[r²SCAN+rVV10] monoclinic (P21/c) HfO2 with Ce on 3.12% of the cation sites, stress-free, one quasi-random Hf31CeO64 cell: ⟨ε^S⟩, static relative permittivity = 17.8, smallest principal static relative permittivity, strain-clamped = 14.7, middle principal static relative permittivity at fixed strain = 18.4, ε_max^S (static, largest principal value) = 20.2